Crystal; Symmetry; System; Method; Drude plasma energy ħω_p [eV]
CsNa₂As₄; No. 123; -; r2SCAN, from the optical spectrum; 6.95
Zr₂AlSi; No. 38; -; r2SCAN+rVV10, from the optical spectrum; 3.82
Ti₅SiSb₂; No. 140; -; r2SCAN, from the optical spectrum; 2.50
K₈NbMo₇O₂₄; No. 221; -; r2SCAN, from the optical spectrum; 4.61
CaBiTiNbO6; R3; -; r2SCAN, from the optical spectrum; 2.27
ordered Mg₀.₅Hg₀.₅CuSn; No. 115; -; r2SCAN, from the optical spectrum; 6.63
CaNd3Te4; Pm-3m; -; r2SCAN, from the optical spectrum; 4.90
BaY₄Ga₂Te₄; No. 194; -; r2SCAN, from the optical spectrum; 2.73
Hf₃Se₄; No. 194; -; r2SCAN+rVV10, from the optical spectrum; 3.00
Nd₄TaN₅; No. 12; -; r2SCAN, from the optical spectrum; 4.19
Pd2Cu5Be5; P4/nmm; -; r2SCAN, from the optical spectrum; 7.90
Ba₄Bi₃SiO₁₂; No. 148; wavelength: 555, thickness: 200; r2SCAN, from the optical spectrum; 1.79
Y₆Bi₂O₆Te; No. 139; -; r2SCAN, from the optical spectrum; 3.94
KBa₂Ag₃Te₆; No. 71; -; r2SCAN+rVV10, from the optical spectrum; 3.74
SrBi₂Ti₂Nb₂O₁₂; No. 115; -; r2SCAN, from the optical spectrum; 3.63
Mg₅Cd₂Ga; No. 140; -; r2SCAN, from the optical spectrum; 5.84
Sr3LaO4; I4/mmm; -; r2SCAN, from the optical spectrum; 3.70
Cs₂Cu₅NiSe₆; No. 115; wavelength: 555, thickness: 200; r2SCAN, from the optical spectrum; 1.65
HgInO2; R-3m; -; r2SCAN, from the optical spectrum; 2.86
K₂AgAu; No. 51; -; r2SCAN+rVV10, from the optical spectrum; 1.61
TaMo; Pm-3m; wavelength: 633, thickness: 10; r2SCAN, from the optical spectrum; 8.05
LiPd2Al4; R3m; -; r2SCAN, from the optical spectrum; 6.50
cubic perovskite SrTaO₃; -; -; r2SCAN, from the optical spectrum; 5.01
Ge₄MoReN₈; No. 51; -; r2SCAN, from the optical spectrum; 1.92